DFT results

Zn vacancy with added 2 H near the interface of amorphous Al2O3 on ZnO(11-20), 2.3 angstroms inside the ZnO from interface 1 by HSE06 (remark: one site in one model; shallow levels aren't counted) → charge state with minimum formation energy at the ZnO VBM 2 e, most stable defect charge when the Fermi energy is at the bottom of the ZnO conduction band 0.00 e